formula & symmetry & case & theory & E_surf [J m-2] \\
\hline
FeRh3Al4 & Im-3m, #229 & (111) surface & DFT-r2SCAN & 2.4 \\